DFT results

Experimentally, unstrained CdS (P63mc) has a hole mass of 0.8 m_e (300 K).
Task: estimate the rSCAN result for wurtzite CdS (uniaxial strain ε = +1% along [1-100]).
Answer: mh* (harmonic average over directions) 0.399 m_e

Q: What does r2SCAN+D3(BJ) give for triclinic ScPS4 (P-1, triclinic) (biaxially strained by -2.25% in the (001) plane, cell otherwise fixed)?
A: The mh* (harmonic average over directions) is 1.175 m_e, the strain energy is 7.357 meV atom⁻¹ and the mean in-plane stress (negative in compression) is -2.407 GPa.

Q: What does rev-vdW-DF2 give for tetragonal GeSn2Zn3O6 (P4mm, tetragonal) (constrained to the CdSn2Zn3O6 lattice)?
A: The mh* (harmonic average over directions) is 0.804 m_e.

In experiments on unstrained NiO (NaCl type, rhombohedrally distorted, R-3m), the ordered moment is 1.8 μB (for Ni). In experiments on unstrained NiO (rocksalt, Fm-3m), the hole mass is 6 m_e.
Q: What does PBEsol+U give for rhombohedral NiO (R-3m, rhombohedral) (uniaxial strain ε = +1.5% along [1-100])?
A: The mh* (harmonic average over directions) is 0.947 m_e, the largest atomic spin magnetic moment is 1.719 μB, the strain energy is 1.437 meV atom⁻¹ and the σ_uniaxial (tensile > 0) is 3.924 GPa.

Task: estimate the LDA+U result for monoclinic C5FeSe5 (C2/c, monoclinic).
Answer: mh* (harmonic average over directions) 0.868 m_e

Task: estimate the DFT (r2SCAN) result for PbMgZn2Te4 (P3m1).
Answer: mh* (harmonic average over directions) 0.572 m_e and median optical excitation energy 4.309 eV

Q: What does DFT (r2SCAN) give for monoclinic CoPbKH6 (Cm, monoclinic) (remark: doubtful)?
A: The mh* (harmonic average over directions) is 2.665 m_e.

Q: What does DFT (PBEsol) give for trigonal VSn2Ga3Ca3O14 (P321, trigonal) (remark: doubtful)?
A: The mh* (harmonic average over directions) is 1.420 m_e.